DFT results

| Formula | System | Method | Remark | avg. bond length (stretching bonds) [Å] |
|---|---|---|---|---|
| hydroxylated α-cristobalite SiO2(101) (single silanols, 4.9 OH/nm²) | band of the symmetric C-H stretch of CH3 bonded to C (2 modes per cell) at the reacting site after the step O-SiMe3* + AlMe2(OiPr) → O-AlMe(OiPr)* + SiMe4 (earlier: SiMe3(NMe2) binds at O-H and loses NMe2 as HNMe2), in-plane cell area of 1.6 nm² | PBEsol | the product may have lower forms | 1.103 |